Crystal	System	Theory	Remark	Result
antiparallel bilayer of H-WTe2 on H-MoTe2 in AbA BaB stacking	stacking written from the bottom layer up, anion sites capitalized, lattice mismatch fully accommodated by strain	optB86b-vdW	not checked against measurements	valence-band maximum (VBM) vs. vacuum above the slab -4.850 eV; energy of the conduction band bottom with the top-side vacuum level set to zero -3.902 eV
parallel-stacked HfS₂ (top)/GaS (bottom) bilayer in the AbbA CaB configuration	stacking written from the bottom layer up, anion sites capitalized, lattice mismatch fully accommodated by strain	rev-vdW-DF2 with spin-orbit coupling	not checked against measurements	E_VBM − E_vac (top-side vacuum, k at 0.20 of Γ→K) -6.278 eV; share of the VBM partial charge density in layer 1 from the bottom 85 %; share of the VBM partial charge density in layer 2 from the bottom 15 %; conduction band minimum at M relative to the top vacuum level -5.366 eV; CBM weight on layer 1 from the bottom 1 %; CBM weight on layer 2 from the bottom 99 %
few-layer WS₂ (5 layers, AbA BcB AbA CaC AbA stacking order)	stacking sequence read from the bottom up, capital letters denote anions	optB86b-vdW	not checked against measurements	valence-band maximum (VBM) vs. vacuum above the slab -5.316 eV; energy of the conduction band bottom with the top-side vacuum level set to zero -4.217 eV
5-layer stack of BN in Ab Bc Cb Bc Cb stacking	stacking sequence read from the bottom up, capital letters denote anions	LDA	not checked against measurements	valence-band maximum (VBM) vs. vacuum above the slab -5.986 eV; energy of the conduction band bottom with the top-side vacuum level set to zero -2.045 eV